Computed values

At the r2SCAN level, aluminum at a Σ3 (112)[1-10] symmetrical tilt grain boundary in face-centered cubic rhodium (substituting for Rh, 2.83 solute atoms per nm²) shows a shortest Al-Rh distance of 2.57 Å, a Bader charge of the Al solute of 2.12 e and an expansion normal to the boundary, relative to the clean one of -0.02 Å.